Computed values

Formula  Space group  Case  experiment  Functional  Result
β-KrF2  P42/mnm  -  -  r²SCAN+rVV10  computed smallest direct gap 3.526 eV
Ga$_{8}$Se$_{5}$S$_{3}$  P3m1  1 GPa  -  GW (G₀W₀@r²SCAN)  computed smallest direct gap 2.337 eV
CaAl$_{2}$Te$_{4}$  I422  under biaxial strain of +2% in the (110) plane  -  CAM-B3LYP  computed smallest direct gap 4.849 eV
BaCu$_{2}$SnS$_{4}$  I222  4 GPa  BaCu2SnS4 (P31) at ambient pressure: band gap 1.95 eV  hybrid DFT (HSE06)  computed smallest direct gap 1.849 eV
K$_{2}$GeF$_{6}$  P-3m1  under biaxial strain of +2.4% in the (0001) plane  -  DFT (LDA)  computed smallest direct gap 5.751 eV
Mg$_{3}$Zn$_{4}$Se$_{7}$  R3m  -  -  HSE12  computed smallest direct gap 2.901 eV; harmonic mean of the directional hole effective masses 0.475 m_0
AuCuS  Cmcm  -  -  hybrid DFT (HSE06)  computed smallest direct gap 1.288 eV
C$_{7}$H$_{5}$NS$_{5}$  P-1  uniaxial strain ε = -1% along [100]  -  HSE06+D3(BJ)  computed smallest direct gap 1.974 eV